Formula & Case & Theory & Remark & Energy relative to the bulk β (C2/m) phase and free H2O at 0 K [meV per cation] \\
\hline
β-Ga2O3 film (C2/m phase, (-201) orientation, free-standing, 6 cation layers) & orientation referred to a 12.2 Å × 3.0 Å × 5.8 Å cell, 2×1 periodic cell, after adsorption of 2 H2O per 45 Å² on each face & one-shot HSE06 on r2SCAN+rVV10 orbitals and geometries & not checked against measurements & -11.9 \\